Relaxed structures from a DFT study of Zr on Al's site next to Zr on Al's site in AlN (P63mc)

They can include metastable forms, forms that only their symmetry keeps from distorting, and reference structures, such as a clean host or a free molecule. Many lattices were held, and may come from another functional. Learned potentials proposed many of the starting structures, and made any amorphous part.

A supercell with the defect (78 Al, 80 N and 2 Zr atoms, charge -1, net moment 1 μB), relaxed in HSE06:
160
Lattice="-12.4285 0 0 6.2142 -5.3817 9.9579 -1.5536 13.4542 0" pbc="T T T"
Al -12.47 1.842 0.028
Al -9.304 1.862 0.015
Al -1.574 4.498 0.001
Al -9.306 7.148 0.007
Al -3.137 7.141 0.007
Al -12.423 7.151 0.002
Al -10.858 9.805 0.028
Al -7.764 9.859 0.005
Al -9.271 12.536 0.017
Al -6.231 12.56 0.007
N -1.789 -0.747 1.835
N -1.55 9.568 1.832
N -7.691 -0.901 1.904
N -4.691 -0.89 1.902
N -6.218 1.797 1.894
N -3.141 1.845 1.892
N -0.005 1.814 1.926
N -9.272 1.874 1.904
N -10.865 4.477 1.903
N -7.748 4.512 1.905
N -4.681 4.486 1.902
N -1.561 4.485 1.901
N -3.143 7.116 1.91
N 0.028 7.117 1.899
N -9.309 7.162 1.913
N -6.212 7.181 1.906
N -10.862 9.85 1.928
N -7.757 9.857 1.915
N -4.655 9.869 1.907
N -10.56 -0.71 1.999
Zr -1.507 11.68 2.005
Al -7.77 0.893 2.483
Al -4.665 0.902 2.482
Al -10.815 0.99 2.529
Al -1.595 0.958 2.497
Al -9.297 3.627 2.5
Al -6.219 3.581 2.487
Al -3.122 3.611 2.488
Al -0.003 3.605 2.498
Al -10.858 6.258 2.495
Al -7.751 6.29 2.509
Al -4.687 6.262 2.51
Al -1.556 6.274 2.484
Al -3.128 8.907 2.494
Al 0.027 8.902 2.498
Al -9.308 8.956 2.5
Al -6.205 8.965 2.502
Al -10.776 11.667 2.532
Al -7.746 11.654 2.506
Al -4.706 11.674 2.5
N -9.281 -1.808 4.424
N -6.201 -1.792 4.4
N -3.11 -1.79 4.393
N 0.015 -1.788 4.391
N -7.766 0.895 4.388
N -4.658 0.898 4.387
N -1.557 0.916 4.393
N 1.56 0.943 4.422
N -9.314 3.603 4.398
N -6.216 3.581 4.387
N -3.107 3.592 4.387
N -0.003 3.604 4.396
N -7.756 6.284 4.418
N -4.678 6.278 4.423
N -1.556 6.277 4.384
N 1.557 6.275 4.393
N -9.314 8.962 4.395
N -6.21 8.959 4.417
N -3.11 8.96 4.386
N 0.008 8.957 4.391
Al -1.524 -0.901 4.944
Al 1.554 -0.894 4.918
Al -1.55 9.89 4.946
Al -7.754 -0.894 4.996
Al -4.652 -0.894 4.988
Al -9.311 1.802 4.988
Al -6.213 1.785 4.973
Al -3.109 1.796 4.982
Al -0.003 1.806 4.985
Al -7.762 4.481 4.985
Al -4.661 4.471 4.974
Al -1.558 4.488 4.983
Al 1.554 4.485 4.983
Al -9.325 7.175 4.983
Al -6.219 7.176 5.044
Al -3.102 7.177 4.974
Al -0.003 7.172 4.976
Al -7.77 9.872 4.975
Al -4.646 9.874 4.971
Al 1.554 9.861 4.981
N -6.23 -3.569 6.857
N -3.091 -3.574 6.861
N -0.005 -3.595 6.868
N 3.096 -3.587 6.876
N -7.764 -0.891 6.89
N -4.659 -0.9 6.886
N -1.549 -0.888 6.861
N 1.559 -0.893 6.856
N -6.212 1.777 6.87
N -3.107 1.788 6.88
N -0.003 1.801 6.884
N 3.111 1.785 6.877
N -7.769 4.458 6.874
N -4.653 4.455 6.856
N -1.558 4.481 6.884
N 1.549 4.482 6.875
N -9.343 7.183 6.872
N -3.094 7.177 6.862
N -0.01 7.175 6.866
N -6.229 7.169 7.008
Al 0.006 -1.792 7.432
Al -4.603 6.236 7.447
Al -6.215 9.046 7.45
Al -6.218 -1.784 7.481
Al -3.091 -1.779 7.462
Al 3.099 -1.787 7.451
Al -7.769 0.898 7.475
Al -4.657 0.892 7.472
Al -1.549 0.894 7.463
Al 1.551 0.888 7.452
Al -6.204 3.569 7.453
Al -3.103 3.574 7.484
Al -0.002 3.588 7.478
Al 3.092 3.569 7.465
Al -7.848 6.231 7.497
Al -1.549 6.276 7.471
Al 1.531 6.276 7.461
Al -3.108 8.968 7.463
Al -0.009 8.969 7.459
Al 3.1 8.984 7.452
N 4.64 -4.446 9.336
N -4.68 -4.222 9.313
N -6.192 3.547 9.335
N 3.054 3.516 9.345
N -4.458 6.127 9.31
N 1.481 6.272 9.339
N -1.573 -4.497 9.371
N 1.541 -4.483 9.365
N -6.241 -1.75 9.378
N -0.005 -1.802 9.352
N 3.093 -1.781 9.359
N -3.081 -1.745 9.361
N -4.652 0.889 9.37
N -1.539 0.898 9.365
N 1.534 0.877 9.358
N 4.65 0.903 9.375
N -3.084 3.54 9.383
N 0.001 3.586 9.375
N 4.389 6.117 9.367
N -1.529 6.267 9.362
Zr -6.198 7.189 9.8
Al 4.632 4.351 9.924
Al 2.989 7.216 9.925
Al -0.011 -3.589 9.952
Al 3.087 -3.57 9.95
Al -4.659 -0.901 9.956
Al -1.534 -0.881 9.956
Al 1.538 -0.904 9.951
Al 0.004 1.796 9.956
Al 1.56 4.491 9.953
